First-principles data

| compound | space group | case | method | result | observed |
|---|---|---|---|---|---|
| boron phosphide (BP) | No. 194 | neutral Vac_P, 48-atom cell | DFT-HSE06 | net spin magnetization integrated over the cell 1 Bohr magnetons; largest single-site spin moment (m_max) 0.032 Bohr magnetons | - |
| zirconium disilicide (ZrSi2) | No. 63 | (001) face, 7.4 Å film | DFT (LDA) | work function 4.52 eV | ZrSi2 (Cmcm): work function 3.8 eV (298 K) |